HfO2 (Pca21), Zr on Hf's site next to Zr on Hf's site, charge -1, spin 1/2, about C1 symmetry, nucleus: O with 1 Hf at 2.03 Å and 2 Zr at 2.08 to 2.12 Å, 2.12 Å from the atom with the most spin
functional: HSE
remark: the electron may be partly the host's own
principal component of A(¹⁷O) with the smallest absolute value: 1.39 MHz
oxygen-17 hyperfine interaction tensor eigenvalue with the middle absolute value: 5.39 MHz
principal component of A(¹⁷O) with the largest absolute value: 7.17 MHz
core spin-polarisation contribution to A$_{iso}$(¹⁷O): -0.85 MHz

ordered Hf$_{0.5}$Zr$_{0.5}$O$_2$ (Pc, No. 7), Y–H complex ($\mathrm{Y_{Zr}}$–$\mathrm{H_{i}}$), polar orthorhombic phase, Hf and Zr in alternate (001) planes, charge +1, spin 1/2, about C1 symmetry, nucleus: O with 2 Hf at 2.08 to 2.13 Å, 1 Zr at 2.21 Å and 1 Y at 3.02 Å, 2.72 Å from the atom with the most spin
functional: HSE
remark: a lower, rearranged state exists
principal component of A(¹⁷O) with the smallest absolute value: 0.19 MHz
oxygen-17 hyperfine interaction tensor eigenvalue with the middle absolute value: 0.43 MHz
principal component of A(¹⁷O) with the largest absolute value: -23.3 MHz
core spin-polarisation contribution to A$_{iso}$(¹⁷O): 6.62 MHz